Simulation summary

With vdW-DF, we obtain for TiCrCo2Sb2 in R3m (+1% uniaxial strain along [11-20]) a total magnetic moment per atom of 0.3 μB per atom.

With DFT-PBEsol, we obtain for NiCoFe2 in P4/mmm (-2.25% axial strain in the [100] direction) a total magnetic moment per atom of 1.7 μB per atom.

Calculations on CrZrHfN3 in P3m1 (lattice fixed to that of HfZrTiN3) with r2SCAN+rVV10 yield a total magnetic moment per atom of 0.4 μB per atom.

Calculations on K3CoGe2O7 in C2/c with PBE+U yield a total magnetic moment per atom of 0.3 μB per atom.

Calculations on SrCaRu2O6 in P4/mmm (at 8 GPa) with DFT-r2SCAN (remark: doubtful) yield a total magnetic moment per atom of 0.4 μB per atom.

With DFT (LDA), we obtain for Mn3Sn in P63/mmc a total magnetic moment per atom of 1.2 μB per atom.

Calculations on ZnNi2Mn in Pmmm (+3% shear deformation between [010] and [100]) with DFT-PBE yield a total magnetic moment per atom of 1.1 μB per atom.

With DFT-r2SCAN, we obtain for FeAl3La4O12 in Im-3m (+1.2% equibiaxial strain in (001)) a total magnetic moment per atom of 0.2 μB per atom.

With DFT (LDA), we obtain for CoNi2Cu in C2/m (+1% biaxial strain in the (001) plane) a total magnetic moment per atom of 0.7 μB per atom.

Calculations on ordered MnSe0.75Te0.25 in Pmm2 (uniaxially strained by -3.6% along [100], zero transverse strain) with optB88-vdW+U yield a total magnetic moment per atom of 0.0 μB per atom.

With DFT-PBE, we obtain for a sheet of CrOI (remark: not the ground state) a total magnetic moment per atom of 1.0 μB per atom.

Calculations on Co8Ti6Be15 in Fm-3m with DFT-PBE yield a total magnetic moment per atom of 0.0 μB per atom.